Relaxed structures from a DFT study of Au on Ga's site at the perfect screw dislocation in GaAs (F-43m)

They can include metastable forms and reference structures, such as a clean host or a free molecule. Learned potentials proposed many of the starting structures, and made any amorphous part.

The defect in the dipole's cell (As288AuGa287, charge +2), relaxed in r2SCAN:
576
Lattice="21.2493 -19.6576 2.0034 20.655 19.6576 -2.0062 0 0 16.0337" pbc="T T T"
Ga 30.109 10.232 -0.962
As 13.841 9.346 -0.76
As 27.777 9.466 -0.754
Ga 13.834 6.89 -0.684
As 25.468 6.18 -0.569
Ga 16.155 10.174 -0.607
Ga 23.125 10.258 -0.574
As 16.158 12.631 -0.572
Ga 25.431 13.559 -0.594
As 18.509 6.122 -0.515
Ga 20.82 6.961 -0.496
As 20.811 9.418 -0.539
As 23.116 12.717 -0.511
Ga 18.467 13.469 -0.481
Ga 18.536 3.669 -0.366
As 18.447 15.924 -0.327
Ga 20.744 16.782 -0.297
Ga 40.741 0.4 0.026
As 20.667 19.232 -0.022
Ga 5.789 0.486 0.114
Ga 30.018 0.567 0.251
As 25.709 -3.652 0.374
Ga 14.12 -2.956 0.389
As 5.687 2.926 0.391
Ga 28.026 -2.806 0.456
Ga 35.92 3.563 0.497
Ga 8.001 3.702 0.624
As 11.851 -3.882 0.7
As 8.008 6.17 0.734
As 30.415 -6.922 0.821
Ga 11.811 -6.299 0.784
As 33.586 2.714 0.761
Ga 31.29 6.956 0.924
As 10.336 9.412 0.971
As 31.292 9.415 0.995
As 9.46 -6.969 1.127
Ga 10.328 6.948 1.058
Ga 32.721 -6.1 1.165
As 32.71 -3.596 1.238
As 28.941 6.262 1.223
Ga 12.664 10.191 1.191
As 12.722 2.785 1.329
Ga 28.947 3.843 1.303
Ga 26.617 10.281 1.292
As 15.014 6.09 1.364
Ga 24.304 6.997 1.444
As 17.325 9.376 1.412
As 24.298 9.454 1.415
As 26.616 12.743 1.363
Ga 14.975 13.479 1.398
Ga 7.041 -2.766 1.53
Ga 35.038 -2.845 1.523
Ga 15.024 3.631 1.516
As 21.992 6.154 1.515
Ga 17.328 6.919 1.467
Ga 19.638 10.212 1.466
As 19.629 12.668 1.518
Ga 21.937 13.512 1.517
As 4.74 -3.637 1.586
As 26.663 2.909 1.574
As 10.709 -0.567 1.666
As 19.71 2.85 1.673
Ga 22.011 3.698 1.659
As 21.903 15.966 1.68
As 35.029 -0.368 1.908
Ga 12.942 0.369 1.921
Ga 26.626 0.441 1.889
As 17.502 -0.452 2.022
As 24.355 -0.393 1.971
Ga 2.287 0.44 2.008
Ga 19.794 0.401 1.965
As 6.956 -0.33 2.099
Ga 37.332 0.4 2.063
As 20.005 -16.809 2.312
Ga 22.308 -15.952 2.317
As 22.203 -3.689 2.283
Ga 17.57 -2.906 2.279
Ga 24.506 -2.835 2.317
As 19.923 -6.991 2.449
Ga 22.234 -6.146 2.448
As 15.27 -3.751 2.41
As 37.192 2.833 2.428
Ga 4.533 3.734 2.413
As 22.285 -13.497 2.457
Ga 17.612 -12.762 2.513
Ga 24.596 -12.658 2.524
Ga 19.93 -9.452 2.503
As 15.29 -13.611 2.626
As 17.615 -10.297 2.559
As 24.596 -10.198 2.551
As 26.917 -6.896 2.599
Ga 15.28 -6.207 2.55
As 29.279 -3.614 2.591
Ga 10.61 -2.914 2.62
Ga 26.909 -9.353 2.678
As 9.171 3.016 2.726
Ga 12.967 -9.478 2.775
As 12.97 -7.027 2.784
Ga 29.247 -6.084 2.771
Ga 32.446 3.688 2.812
Ga 30.051 0.613 2.872
As 32.467 6.14 2.879
Ga 9.072 0.61 3.072
As 11.519 6.113 3.129
Ga 30.113 10.251 3.051
As 33.917 -7.008 3.167
Ga 8.289 -6.099 3.194
Ga 11.519 3.644 3.229
As 13.828 9.385 3.246
Ga 31.583 -2.888 3.319
As 30.113 3.015 3.263
Ga 13.836 6.921 3.324
Ga 27.782 7.018 3.28
As 27.783 9.472 3.272
As 8.312 -3.627 3.367
As 25.468 6.189 3.443
Ga 16.146 10.198 3.39
Ga 23.122 10.25 3.435
As 16.14 12.661 3.418
Ga 25.427 13.549 3.408
As 36.218 -3.707 3.528
As 18.503 6.109 3.491
Ga 20.814 6.953 3.511
As 20.809 9.41 3.468
As 23.114 12.708 3.495
Ga 18.457 13.48 3.526
Ga 3.547 -2.832 3.649
As 16.214 2.81 3.579
Ga 18.524 3.653 3.643
Ga 25.487 3.734 3.561
Ga 38.532 -2.903 3.691
As 23.185 2.889 3.68
As 18.432 15.936 3.683
Ga 20.732 16.789 3.716
As 27.932 -0.326 3.864
As 38.511 -0.457 4.001
As 3.387 -0.393 3.998
As 20.963 -0.422 3.99
Ga 16.26 0.37 3.967
Ga 23.24 0.439 3.958
Ga 33.937 0.421 4.039
Ga 40.786 0.408 4.025
As 20.658 19.238 4.017
As 13.933 -0.481 4.072
Ga 5.653 0.442 4.079
As 23.48 -16.769 4.298
Ga 18.84 -15.982 4.349
As 18.741 -3.725 4.295
Ga 21.04 -2.873 4.261
As 31.704 -0.547 4.269
Ga 18.763 -6.181 4.448
As 25.701 -3.631 4.38
Ga 14.076 -2.927 4.396
Ga 28.004 -2.762 4.432
As 5.707 2.91 4.402
As 18.81 -13.531 4.495
As 25.762 -13.469 4.534
Ga 21.12 -12.69 4.47
As 21.11 -10.233 4.509
Ga 23.424 -9.394 4.54
As 16.456 -7.02 4.539
As 23.417 -6.935 4.476
Ga 35.987 3.643 4.491
Ga 16.459 -9.477 4.579
Ga 25.731 -6.092 4.56
Ga 14.143 -12.757 4.671
Ga 28.074 -12.648 4.701
As 14.147 -10.306 4.731
As 28.077 -10.195 4.703
As 11.744 -3.661 4.686
As 33.676 2.813 4.69
Ga 7.993 3.836 4.684
As 30.414 -6.961 4.836
Ga 11.76 -6.147 4.784
As 7.985 6.258 4.758
Ga 30.403 -9.416 4.927
Ga 31.277 6.959 4.94
As 10.337 9.414 4.983
As 31.286 9.415 5.005
As 9.451 -6.942 5.144
Ga 10.33 6.957 5.066
Ga 32.765 -6.286 5.175
As 32.81 -3.87 5.241
As 28.958 6.17 5.243
Ga 12.664 10.182 5.235
Ga 26.605 10.292 5.3
As 12.714 2.735 5.367
Ga 28.949 3.705 5.352
As 15.007 6.074 5.366
As 17.321 9.374 5.405
As 24.293 9.449 5.425
As 26.6 12.744 5.376
Ga 14.981 13.444 5.428
Ga 7.06 -2.809 5.506
Ga 15.02 3.608 5.531
As 21.986 6.155 5.524
Ga 17.322 6.913 5.469
Ga 24.297 6.991 5.455
Ga 19.636 10.211 5.47
As 19.63 12.671 5.519
Ga 21.942 13.515 5.522
As 4.746 -3.654 5.587
Ga 35.078 -2.942 5.563
As 26.638 2.925 5.583
Ga 9.034 0.557 5.679
As 19.708 2.85 5.678
Ga 22.011 3.701 5.663
As 21.912 15.973 5.683
Ga 26.742 0.483 5.843
As 35.15 -0.494 5.925
Ga 19.779 0.399 5.942
As 17.498 -0.46 5.969
As 6.826 -0.388 6.032
As 24.438 -0.377 5.973
Ga 37.39 0.382 6.042
Ga 12.844 0.328 6.136
Ga 2.29 0.441 6.062
As 20.017 -16.803 6.317
Ga 22.315 -15.954 6.323
As 22.213 -3.678 6.3
Ga 17.561 -2.91 6.273
Ga 24.516 -2.822 6.333
As 15.263 -3.759 6.391
As 37.2 2.814 6.42
Ga 4.53 3.732 6.398
As 22.291 -13.499 6.464
Ga 17.635 -12.729 6.523
Ga 24.6 -12.659 6.534
Ga 19.941 -9.435 6.515
As 19.932 -6.977 6.463
Ga 15.278 -6.215 6.545
Ga 22.242 -6.136 6.46
As 15.322 -13.559 6.639
As 17.628 -10.272 6.573
As 24.592 -10.203 6.559
As 26.903 -6.923 6.601
As 29.227 -3.648 6.566
Ga 26.909 -9.381 6.681
As 12.961 -7.024 6.733
As 9.163 2.871 6.659
Ga 12.962 -9.479 6.752
Ga 29.223 -6.107 6.768
Ga 10.609 -3.014 6.833
Ga 32.437 3.652 6.818
As 31.653 -0.576 6.871
As 32.46 6.115 6.877
Ga 31.565 -3.005 7.123
As 10.69 -0.588 7.089
As 11.502 6.101 7.133
Ga 30.107 10.239 7.064
As 33.915 -7.024 7.241
Ga 8.269 -6.106 7.217
Ga 11.472 3.639 7.206
As 30.119 2.889 7.332
Ga 13.833 6.886 7.331
Ga 27.773 7.024 7.254
As 13.839 9.339 7.255
As 27.775 9.471 7.265
As 8.27 -3.648 7.408
As 25.466 6.182 7.45
Ga 16.155 10.164 7.4
Ga 23.124 10.257 7.443
As 16.158 12.617 7.426
Ga 25.431 13.558 7.424
As 18.507 6.124 7.499
Ga 20.819 6.961 7.521
As 20.81 9.418 7.476
As 23.115 12.716 7.505
Ga 18.462 13.468 7.534
As 36.22 -3.759 7.575
As 16.237 2.816 7.595
Ga 18.535 3.669 7.65
Ga 25.481 3.727 7.598
Ga 38.517 -2.911 7.713
Ga 3.56 -2.826 7.652
As 23.176 2.889 7.687
As 18.44 15.924 7.687
Ga 20.737 16.781 7.721
Ga 33.803 0.333 7.849
As 27.778 -0.39 7.938
Ga 23.227 0.437 7.932
As 38.458 -0.465 8.038
As 3.483 -0.382 8.021
As 20.933 -0.418 7.985
Ga 16.424 0.379 7.97
As 20.643 19.229 8.012
As 14.184 -0.504 8.058
Ga 40.735 0.401 8.054
Ga 5.787 0.483 8.138
As 23.476 -16.765 8.314
As 18.725 -3.718 8.302
Ga 21.026 -2.869 8.266
Ga 29.982 0.57 8.267
Ga 18.842 -15.987 8.357
As 25.7 -3.654 8.392
Ga 14.121 -2.955 8.406
As 5.683 2.924 8.412
As 18.813 -13.535 8.501
As 25.764 -13.469 8.547
Ga 21.121 -12.695 8.476
As 21.111 -10.239 8.517
Ga 23.422 -9.401 8.55
As 23.413 -6.944 8.486
Ga 18.754 -6.176 8.457
Ga 28.013 -2.811 8.468
Ga 35.976 3.605 8.477
Ga 16.449 -9.471 8.59
As 16.443 -7.012 8.55
Ga 25.726 -6.109 8.567
Ga 7.998 3.697 8.644
Ga 14.133 -12.743 8.679
Ga 28.07 -12.63 8.746
As 14.128 -10.281 8.74
As 28.075 -10.18 8.729
As 11.852 -3.88 8.718
As 33.67 2.729 8.652
As 30.403 -6.948 8.839
Ga 11.812 -6.297 8.803
As 8.004 6.163 8.753
Ga 30.407 -9.412 8.939
Ga 31.291 6.954 8.947
As 10.33 9.398 8.991
As 31.294 9.412 9.016
As 9.46 -6.964 9.148
Ga 10.324 6.938 9.077
Ga 32.713 -6.156 9.188
As 28.941 6.261 9.238
Ga 12.661 10.167 9.212
As 32.703 -3.675 9.26
As 12.721 2.784 9.347
Ga 28.953 3.841 9.311
Ga 26.616 10.281 9.312
As 15.013 6.09 9.381
As 17.322 9.375 9.427
As 24.296 9.454 9.433
As 26.616 12.743 9.382
Ga 14.984 13.411 9.414
Ga 7.042 -2.768 9.548
Ga 15.024 3.631 9.534
As 21.99 6.155 9.533
Ga 17.327 6.918 9.482
Ga 24.303 6.997 9.462
Ga 19.635 10.211 9.481
As 19.626 12.667 9.533
Ga 21.935 13.51 9.533
As 4.74 -3.639 9.604
Ga 35.032 -2.933 9.566
As 26.666 2.907 9.588
As 10.71 -0.568 9.683
As 19.708 2.851 9.69
Ga 22.01 3.698 9.677
As 21.901 15.964 9.696
As 34.897 -0.494 9.908
Ga 12.942 0.369 9.938
Ga 26.605 0.438 9.895
As 17.501 -0.452 10.04
As 24.339 -0.395 9.987
Ga 2.27 0.437 10.036
Ga 19.794 0.402 9.984
Ga 37.213 0.365 10.034
As 6.958 -0.332 10.119
As 20.007 -16.808 10.331
Ga 22.308 -15.953 10.338
As 22.2 -3.689 10.302
Ga 17.57 -2.905 10.297
Ga 24.501 -2.836 10.335
As 15.27 -3.751 10.428
As 37.162 2.805 10.434
Ga 4.526 3.73 10.434
As 22.284 -13.498 10.475
Ga 17.625 -12.746 10.527
Ga 24.594 -12.661 10.542
Ga 19.934 -9.446 10.521
As 19.925 -6.987 10.467
Ga 22.234 -6.145 10.466
As 15.31 -13.587 10.632
As 17.622 -10.286 10.576
As 24.592 -10.202 10.569
As 26.907 -6.906 10.615
Ga 15.281 -6.207 10.569
As 29.258 -3.635 10.601
Ga 10.611 -2.914 10.638
Ga 26.903 -9.362 10.695
As 9.171 3.015 10.744
Ga 12.968 -9.478 10.795
As 12.971 -7.027 10.803
Ga 29.235 -6.102 10.784
Ga 30.008 0.618 10.849
Ga 32.484 3.621 10.799
As 32.48 6.089 10.878
Ga 9.074 0.61 11.09
As 11.518 6.109 11.148
Ga 30.116 10.243 11.072
As 33.914 -7.041 11.192
Ga 8.29 -6.1 11.215
Ga 11.519 3.641 11.248
Ga 31.565 -2.945 11.314
As 30.127 3.008 11.265
Ga 13.836 6.917 11.345
Ga 27.784 7.013 11.296
As 13.829 9.378 11.27
As 27.784 9.468 11.29
As 8.313 -3.628 11.386
Ga 16.15 10.184 11.416
As 16.145 12.64 11.448
Ga 25.427 13.549 11.425
As 36.238 -3.801 11.527
As 18.501 6.111 11.51
As 25.469 6.187 11.46
Ga 20.813 6.953 11.528
As 20.807 9.41 11.484
Ga 23.121 10.25 11.452
As 23.113 12.707 11.511
Ga 18.457 13.475 11.543
As 16.213 2.81 11.597
Ga 25.489 3.732 11.576
Ga 38.519 -2.918 11.709
Ga 3.545 -2.835 11.665
As 23.185 2.888 11.697
Ga 18.523 3.654 11.661
As 18.431 15.931 11.698
Ga 20.73 16.786 11.732
As 27.912 -0.33 11.869
As 38.406 -0.47 12.004
As 3.387 -0.395 12.015
As 20.962 -0.422 12.01
Ga 16.26 0.37 11.986
Ga 23.239 0.439 11.978
Ga 40.713 0.395 12.046
As 20.64 19.235 12.017
As 13.933 -0.482 12.089
Ga 33.887 0.332 12.072
Ga 5.653 0.441 12.095
As 31.641 -0.588 12.195
As 23.471 -16.772 12.322
As 18.739 -3.726 12.314
Ga 21.038 -2.874 12.28
Ga 18.817 -16.004 12.365
As 25.698 -3.633 12.396
Ga 14.076 -2.928 12.414
Ga 28.001 -2.762 12.447
As 5.706 2.909 12.42
As 18.799 -13.547 12.511
Ga 21.11 -12.7 12.488
As 21.106 -10.241 12.527
As 23.415 -6.938 12.494
Ga 18.762 -6.183 12.467
Ga 35.968 3.612 12.506
As 25.756 -13.474 12.553
Ga 16.458 -9.481 12.598
Ga 23.42 -9.399 12.558
As 16.455 -7.024 12.558
Ga 25.729 -6.094 12.578
Ga 14.146 -12.77 12.683
Ga 28.069 -12.655 12.72
As 14.147 -10.316 12.748
As 28.07 -10.203 12.721
As 11.744 -3.664 12.704
As 33.672 2.745 12.709
Ga 7.994 3.836 12.702
Ga 11.76 -6.15 12.803
As 7.985 6.258 12.775
Ga 30.394 -9.429 12.946
As 30.401 -6.976 12.851
Ga 31.292 6.92 12.949
As 10.337 9.416 13.001
As 31.292 9.387 13.019
Ga 10.33 6.958 13.084
As 9.452 -6.949 13.164
Ga 32.749 -6.314 13.191
As 32.786 -3.905 13.252
As 28.964 6.16 13.257
Ga 12.662 10.186 13.256
Ga 26.605 10.29 13.317
As 12.715 2.734 13.385
Ga 28.956 3.695 13.362
As 15.008 6.073 13.386
As 17.322 9.373 13.433
As 24.292 9.448 13.441
As 26.6 12.742 13.393
Ga 35.084 -3.074 13.54
Ga 7.06 -2.809 13.521
As 21.986 6.155 13.54
Ga 17.323 6.913 13.491
Ga 24.297 6.99 13.471
Ga 19.637 10.211 13.489
As 19.631 12.67 13.537
Ga 14.984 13.433 13.458
Ga 21.943 13.516 13.538
As 4.746 -3.655 13.603
As 26.641 2.921 13.597
Ga 15.021 3.607 13.55
Ga 9.037 0.557 13.695
As 19.708 2.85 13.695
Ga 22.011 3.701 13.68
As 21.915 15.973 13.697
As 35.077 -0.676 13.939
Ga 26.749 0.48 13.861
As 17.498 -0.461 13.987
As 6.83 -0.388 14.046
As 24.443 -0.379 13.993
Ga 19.779 0.399 13.961
Ga 37.297 0.335 14.1
Ga 2.278 0.44 14.07
Ga 12.844 0.328 14.154
As 19.986 -16.816 14.341
Ga 22.295 -15.964 14.344
As 22.214 -3.68 14.318
Ga 17.56 -2.912 14.291
As 15.261 -3.763 14.408
Ga 24.518 -2.824 14.35
Ga 4.529 3.734 14.413
As 22.281 -13.506 14.483
Ga 17.623 -12.745 14.54
Ga 19.935 -9.443 14.532
As 19.93 -6.983 14.48
Ga 22.241 -6.139 14.477
As 37.143 2.776 14.459
Ga 24.594 -12.661 14.552
As 17.623 -10.285 14.59
As 24.592 -10.203 14.577
As 26.912 -6.912 14.618
Ga 15.276 -6.219 14.563
As 29.247 -3.618 14.578
As 15.311 -13.585 14.656
Ga 26.911 -9.375 14.698
As 31.653 -0.491 14.726
As 9.166 2.872 14.675
Ga 12.962 -9.49 14.768
As 12.96 -7.033 14.751
Ga 29.236 -6.086 14.783
Ga 10.608 -3.015 14.85
Ga 32.438 3.593 14.867
As 32.466 6.077 14.902
Ga 31.595 -2.919 15.116
As 10.691 -0.589 15.106
Ga 8.269 -6.107 15.232
Ga 11.474 3.641 15.223
As 11.504 6.104 15.15
As 33.912 -7.018 15.262
Ga 27.776 7.019 15.269
As 8.27 -3.649 15.424
As 30.106 2.887 15.359
As 36.223 -3.771 15.601
As 16.238 2.815 15.612
Ga 25.484 3.725 15.612
Ga 38.521 -2.92 15.732
Ga 3.562 -2.825 15.666
As 23.177 2.888 15.703
Au 33.803 0.317 15.869
As 3.486 -0.38 16.025
As 20.937 -0.419 16.003
As 27.8 -0.388 15.96
Ga 16.423 0.379 15.988
Ga 23.234 0.436 15.952
As 14.184 -0.505 16.075
As 38.466 -0.472 16.056
As 23.472 -16.767 16.328
As 18.725 -3.72 16.318
Ga 21.026 -2.87 16.283
Ga 18.8 -16.016 16.384
As 18.794 -13.557 16.52
Ga 21.107 -12.707 16.495
As 21.105 -10.248 16.534
As 23.415 -6.946 16.502
Ga 18.752 -6.179 16.473
As 25.765 -13.466 16.563
Ga 16.446 -9.479 16.607
Ga 23.419 -9.404 16.567
As 16.441 -7.018 16.567
Ga 25.729 -6.107 16.585
Ga 14.128 -12.761 16.698
As 28.082 -10.169 16.745
Ga 28.073 -12.622 16.762
As 14.126 -10.294 16.758
Ga 30.415 -9.392 16.955
